First-principles data

At the r2SCAN level, an In atom (bonded to 5 O; to 6 O without the defect; 2.33 Å from the defect) at an O vacancy holding one H (charge +1; as H on metal; the missing O was bonded to 1 In, 1 Ga and 2 Zn; nearest metals Ga at 1.9 Å, In at 2.3 Å, Zn at 2.6 Å, Zn at 3.1 Å and In at 3.6 Å) in InGaZnO4 in the amorphous phase (remark: not checked against measurements; a learned potential made the glass; includes a lasting rearrangement of the glass; without the cell's charged background, about 0.2 eV higher per unit of positive charge; with the core hole its sign may differ) shows an initial-state indium 1s core-electron binding energy minus its mean value in the film without defects of 0.28 eV and an initial-state indium 1s core-electron binding energy minus that of the same atom without the defect of 0.14 eV.